Calculated properties

## the reaction O2* → 2 O* on Ru(0001) precovered with 1.9 acac per nm², 1.59 nm² cell, acac: acetylacetonate
optB88-vdW//rev-vdW-DF2 results
remark: the same calculation in rev-vdW-DF2 missed its lab check on clean surfaces' barriers; any barrier to entering the layer is left out; no saddle, as the path falls straight to the products
energy of the highest point on the proposed path relative to the gas-phase reactant: -2.40 eV

## the reaction Al(CH3)Br2* → Al(CH3)Br* + Br* on Mo(321)
RPBE//rev-vdW-DF2 results
remark: no saddle, as the path falls straight to the products; a reactant or product has no intact minimum; further bonds break past the saddle
energy of the highest point on the proposed path relative to the gas-phase reactant: -2.02 eV

## H atom transfer from adsorbed SiH2Br2 to the Si-terminated C54-TiSi2(111) surface, leaving SiHBr2*
RPBE//rev-vdW-DF2 results
remark: no saddle, as the path falls straight to the products; the top lies below the separated reactants or products
energy of the highest point on the proposed path relative to the gas-phase reactant: 0.19 eV